First-principles data

| formula | space group | system | theory | remark | ΔE$_B$(O 1s) relative to the same site in the perfect lattice [eV] | O 1s binding energy minus its site-averaged value in the defect-free lattice [eV] |
|---|---|---|---|---|---|---|
| InGaZnO4 | P2/m | Zn on Ga's site next to a vacancy of O, Ga and Zn ordered in rows, charge +1, on the O site with 2 Ga at 1.88 to 2.15 Å and 2 Zn at 1.97 Å, atom: O with 1 Zn at 1.94 Å and 3 In at 2.19 to 2.22 Å, 1.9 Å from the defect | HSE06 ΔSCF on r²SCAN geometries | such values missed their lab check | 0.20 | 0.10 |